The ligand transfer F* + HCl → Cl* + HF, which hands Cl to the added Al atom (originally bonded to 5 F) on α-AlF₃ (011̄2) surface with one additional AlF₃ unit on it (lateral cell area of 1.92 nm²) was studied in r2SCAN+rVV10, where its Cl-Al separation at the saddle point (bond formed in the reaction) equals 2.40 angstrom, its H-F separation at the saddle point (bond formed in the reaction) equals 1.18 angstrom, its interatomic H-Cl distance in the activated complex (bond cleaved by the reaction) equals 1.52 angstrom, its interatomic F-Al distance in the activated complex (bond cleaved by the reaction) equals 1.81 angstrom and its lower bound on the imaginary-mode wavenumber of the transition state equals 323 cm-1.

The ligand transfer F* + SiCl3(CH3) → Cl* + SiFCl2(CH3), which hands Cl to a top Al atom (originally bonded to 2 O and 2 F) on amorphous-phase Al₂O₃, θ(F) = 7.2 nm⁻² (lateral cell area of 1.11 nm²) was studied in r2SCAN+rVV10 (remark: one patch of a glass that a learned potential made; the surface is metastable, as it has a lower form), where its Cl-Al separation at the saddle point (bond formed in the reaction) equals 2.34 angstrom, its Si-F separation at the saddle point (bond formed in the reaction) equals 2.04 angstrom, its interatomic Si-Cl distance in the activated complex (bond cleaved by the reaction) equals 2.21 angstrom, its interatomic F-Al distance in the activated complex (bond cleaved by the reaction) equals 1.78 angstrom and its lower bound on the imaginary-mode wavenumber of the transition state equals 30 cm-1.